Computed values

compound, symmetry, method, result, measured
orthorhombic Pd₃Ag₅, "Cmmm, #65", r²SCAN+rVV10, calculated density 11.14 g/cc; ΔE vs. competing phases 5 meV/atom; cohesive energy of the solid 3.72 eV per atom; N(EF) 0.28 per eV per atom, -
monoclinic Li₂MgHfS₄, "C2/m, #12", r²SCAN+rVV10, calculated density 4.08 g/cc; ΔE vs. competing phases 11 meV/atom; cohesive energy of the solid 4.74 eV per atom, -
rhombohedral NbMo₂C₂, "R3̄m, #166", DFT-r2SCAN, calculated density 8.55 g/cc; ΔE vs. competing phases 66 meV/atom; cohesive energy of the solid 6.86 eV per atom; N(EF) 0.48 per eV per atom, -
chalcopyrite NaPN2, I-42d, DFT-r2SCAN, calculated density 3.17 g/cc; ΔE vs. competing phases -210 meV/atom; cohesive energy of the solid 4.31 eV per atom, -
Mn3V2O8, Cmce, r²SCAN+U, calculated density 4.24 g/cc; ΔE vs. competing phases -18 meV/atom, -
cubic Al₄SbAs₃, "P4̄3m, #215", r²SCAN+rVV10, calculated density 3.89 g/cc; ΔE vs. competing phases 30 meV/atom; cohesive energy of the solid 3.85 eV per atom, -
trigonal LaNiCl, "P3̄m1, #164", r²SCAN+rVV10, calculated density 5.22 g/cc; ΔE vs. competing phases 46 meV/atom; cohesive energy of the solid 4.88 eV per atom, -
tetragonal Tc₂Al, "I4/mmm, #139", DFT-r2SCAN, calculated density 8.87 g/cc; ΔE vs. competing phases -112 meV/atom; cohesive energy of the solid 5.83 eV per atom; N(EF) 0.57 per eV per atom, density 8.895 g/cm³ (X-ray)
rhombohedral Ba₄PdO₆, "R3̄c, #167", DFT-r2SCAN, calculated density 6.51 g/cc; ΔE vs. competing phases -12 meV/atom; cohesive energy of the solid 4.97 eV per atom, -
tetragonal LaYBi, "P4/nmm, #129", DFT-r2SCAN, calculated density 7.35 g/cc; ΔE vs. competing phases 21 meV/atom; cohesive energy of the solid 4.30 eV per atom; N(EF) 0.71 per eV per atom, -
NiAs-type MoN, "P6₃/mmc, #194", DFT-r2SCAN, calculated density 9.16 g/cc; ΔE vs. competing phases 59 meV/atom; cohesive energy of the solid 5.69 eV per atom; N(EF) 0.45 per eV per atom, MoN (hexagonal): density 9.2 g/cm³ (298 K)
orthorhombic Ti₃Ta, "Imm2, #44", DFT-r2SCAN, calculated density 7.67 g/cc; ΔE vs. competing phases 77 meV/atom; cohesive energy of the solid 5.43 eV per atom; N(EF) 1.05 per eV per atom, -
tetragonal Hg₃Pb₄, "I4/mmm, #139", DFT-r2SCAN, calculated density 12.09 g/cc; ΔE vs. competing phases 26 meV/atom; cohesive energy of the solid 1.78 eV per atom; N(EF) 0.42 per eV per atom, -
orthorhombic SrGe₂O₅, "Cmce, #64", DFT-r2SCAN, calculated density 5.68 g/cc; ΔE vs. competing phases 19 meV/atom; cohesive energy of the solid 5.21 eV per atom, -
CoPdSb2, P-3m1, r²SCAN+rVV10, calculated density 9.29 g/cc; ΔE vs. competing phases 32 meV/atom; cohesive energy of the solid 3.99 eV per atom; N(EF) 0.47 per eV per atom, -
tetragonal Tl₃Ga₅Te₈, "P422, #89", DFT-r2SCAN, calculated density 6.63 g/cc; ΔE vs. competing phases 55 meV/atom; cohesive energy of the solid 2.81 eV per atom, -
cubic Cs₁₂K₃Au₄, "Im3̄m, #229", DFT-r2SCAN, calculated density 2.69 g/cc; ΔE vs. competing phases 36 meV/atom; cohesive energy of the solid 1.41 eV per atom; N(EF) 1.28 per eV per atom, -
monoclinic Sr₃Al₂As₄, "C2/c, #15", DFT-r2SCAN, calculated density 4.21 g/cc; ΔE vs. competing phases -39 meV/atom; cohesive energy of the solid 3.84 eV per atom, "density 4.259 g/cm³ (monoclinic, 200 K, from X-ray cell)"
tetragonal TbSF, "P4/nmm, #129", DFT-r2SCAN, calculated density 7.12 g/cc; ΔE vs. competing phases -32 meV/atom, "density 7.04 g/cm³ (tetragonal PbFCl type, X-ray density)"
orthorhombic Ho₃Pt, "Pnma, #62", DFT-r2SCAN, calculated density 10.69 g/cc; N(EF) 0.90 per eV per atom, -
Nb2AlC MAX phase, P63/mmc, DFT-r2SCAN, calculated density 6.41 g/cc; cohesive energy of the solid 6.61 eV per atom; N(EF) 0.391 per eV per atom, density 6.5 g/cm³
tetragonal SrCaZn, "P4/nmm, #129", DFT-r2SCAN, calculated density 3.17 g/cc; ΔE vs. competing phases 27 meV/atom; cohesive energy of the solid 1.92 eV per atom; N(EF) 0.85 per eV per atom, -
hexagonal Nd₃AgSiS₇, "P6₃, #173", DFT-r2SCAN, calculated density 4.96 g/cc; ΔE vs. competing phases -32 meV/atom, -
orthorhombic La₃InSe₆, "Cmc2₁, #36", r²SCAN+rVV10, calculated density 5.56 g/cc; ΔE vs. competing phases 27 meV/atom; cohesive energy of the solid 5.07 eV per atom, -
tetragonal NiRhTeO₆, "P4₂nm, #102", r²SCAN+U, calculated density 6.65 g/cc; ΔE vs. competing phases 20 meV/atom, -
monoclinic Ca₃YTi₄O₁₂, "Pm, #6", r²SCAN+rVV10, calculated density 4.42 g/cc; ΔE vs. competing phases -11 meV/atom; cohesive energy of the solid 6.80 eV per atom; N(EF) 0.21 per eV per atom, -
Mg2Ga2Te5, P-3m1, r²SCAN+rVV10, calculated density 5.14 g/cc; ΔE vs. competing phases 26 meV/atom; cohesive energy of the solid 3.12 eV per atom, -
tetragonal TiV₂N, "P4/nmm, #129", DFT-r2SCAN, calculated density 5.79 g/cc; ΔE vs. competing phases 5 meV/atom; cohesive energy of the solid 5.71 eV per atom; N(EF) 0.62 per eV per atom, -
monoclinic Y₂FeCrO₆, "P2₁/c, #14", r²SCAN+U, calculated density 5.70 g/cc; ΔE vs. competing phases 6 meV/atom, -
tetragonal PtCrSbO₆, "P4₂nm, #102", r²SCAN+U, calculated density 7.91 g/cc; ΔE vs. competing phases 0 meV/atom, -
tetragonal ScAl₂Ge, "I4/mmm, #139", DFT-r2SCAN, calculated density 4.11 g/cc; ΔE vs. competing phases 44 meV/atom; cohesive energy of the solid 4.21 eV per atom; N(EF) 0.26 per eV per atom, -
orthorhombic BaSi₆N₈, "Imm2, #44", DFT-r2SCAN, calculated density 3.86 g/cc; ΔE vs. competing phases -12 meV/atom; cohesive energy of the solid 5.88 eV per atom, -